First-principles data

HSE06 ΔSCF on r²SCAN+rVV10 geometries run on bare monoclinic ZrO2(-111), B atom (bonded to 3 F, and to O of the surface) of intact adsorbed BF3, coverage 0.75 per nm² (remark: its lab check passed, but had no case like this) finished: core-level B 1s binding energy (from the vacuum level of the adsorbate-free surface, calibrated to one measured line) = 198.91 eV
PBEsol ΔSCF on r²SCAN+rVV10 geometries run on bare MgO(100) surface, B atom (bonded to 3 F, and to O of the surface) of intact adsorbed BF3, adsorption density 0.71 nm⁻² (remark: its lab check passed, but had no case like this) finished: core-level B 1s binding energy (from the vacuum level of the adsorbate-free surface, calibrated to one measured line) = 198.69 eV
HSE06 ΔSCF on r²SCAN+rVV10 geometries run on hydroxylated (-111) face of monoclinic-phase HfO2 bearing 2.3 terminal and 2.3 bridging OH groups per square nanometer, B atom (bonded to 3 C, and to O of the surface) of intact adsorbed BMe3, adsorption density 0.76 nm⁻² (remark: its lab check passed, but had no case like this) finished: core-level B 1s binding energy (from the vacuum level of the adsorbate-free surface, calibrated to one measured line) = 193.40 eV